Al(C2H5)Cl2 adsorbed on Al-terminated Al3Ta(110) by r2SCAN+rVV10//rev-vdW-DF2 (remark: the same calculation in rev-vdW-DF2 missed its lab check on binding energies) → harmonic free energy of adsorption at 10 Pa (200 °C) -0.83 eV, harmonic free energy of adsorption at 10 Pa (300 °C) -0.55 eV, harmonic free energy of adsorption at 10 Pa (400 °C) -0.28 eV